According to optB88-vdW//r²SCAN+rVV10, the reaction O-[C3H9Si]* + Hf(NEtMe)4 → O-Hf(NEtMe)3* + [C3H9Si]NEtMe (Hf(NEtMe)4 = tetrakis(ethylmethylamido)hafnium) at a full inhibitor layer of (dimethylamino)trimethylsilane (bound by SiMe3(NMe2) + H* → SiC3H9* + C2H7N; 2.8 per nm²) on amorphous SiO2 with 4.1 OH per nm² (1.45 nm² cell) (remark: not checked against measurements; one patch of a glass that a learned potential made; the slab has a lower form) has a reaction energy before product desorption, relative to the separated reactants of -0.55 eV and a reaction energy including product desorption, relative to the separated reactants of -0.39 eV.

According to DFT-HSE06, an indium–oxygen divacancy (VIn–VO) in monoclinic InGaZnO<sub>4</sub> [P2/m] (Ga and Zn ordered in rows, charge 0, spin 1/2, on the In site with 6 O at a mean 2.19 Å and the O site with 3 In and 1 Zn at a mean 2.12 Å, about Cs symmetry, nucleus: In with 6 O at 2.15 to 2.21 Å, 3.82 Å from the atom with the most spin) (remark: the isotropic part lacks core polarization) has a ¹¹⁵In isotropic hyperfine constant of -2.15 MHz and an axial component of the ¹¹⁵In hyperfine tensor, (A∥ − a<sub>iso</sub>)/2 of 0.39 MHz.